Computed values

Within BEEF-vdW, Zr2S3Te (space group Pm) is found to have a formation energy of -1.43 eV per atom.

Within hybrid DFT (HSE06), YAgAl (space group P-62m) (remark: doubtful: it includes the strain energy of another functional's geometry) is found to have a formation energy of -0.46 eV per atom.